With ωB97M(2)//PBE0-D3(BJ), we obtain for gaseous Fe(acac)2 (acac: acetylacetonato) an energy of the triplet relative to the quintet of 29.8 kJ/mol.
Calculations on gaseous Fe(dmap)2 (dmap: 1-dimethylamino-2-propoxo) with ωB97M-V//PBE0-D3(BJ) (remark: a ground state's spin is unsure) yield an energy of the triplet relative to the quintet of 13.4 kJ/mol and an energy of the broken-symmetry singlet relative to the quintet of 65.4 kJ/mol.
Calculations on gaseous Fe(dmamp)2 (dmamp: 1-dimethylamino-2-methyl-2-propoxo) with PBE0-D3(BJ) (remark: a ground state's spin is unsure) yield an energy of the triplet relative to the quintet of 31.9 kJ/mol and an energy of the broken-symmetry singlet relative to the quintet of 80.1 kJ/mol.
With ωB97M(2)//PBE0-D3(BJ), we obtain for gaseous Fe(mmp)2 (mmp: 1-methoxy-2-methyl-2-propoxo) an energy of the triplet relative to the quintet of 10.3 kJ/mol.